{"formula": "monoclinic hafnia", "sg": "P21/c", "case": "defect pair of Sn substituting for Hf and Ca substituting for Hf, charge -1, spin 1/2, about C1 symmetry, nucleus: Hf with 7 O at 2.03 to 2.28 Å, 3.84 Å from the atom with the most spin", "xc": "DD-PBE0 on HSE06 geometries", "remark": "this charge is never the stable one", "Voronoi spin population of the atom [electrons]": 0.001}
{"formula": "4H-SiC", "sg": "P63mc", "case": "O on C's site next to Sc on Si's site, 4H polytype, charge 0, spin 1/2, on the hexagonal site of C and the quasi-cubic site of Si, about C1 symmetry, nucleus: Si with 4 C at 1.83 to 1.90 Å, 3.06 Å from the atom with the most spin", "xc": "r2SCAN on HSE06 geometries", "Voronoi spin population of the atom [electrons]": 0.009}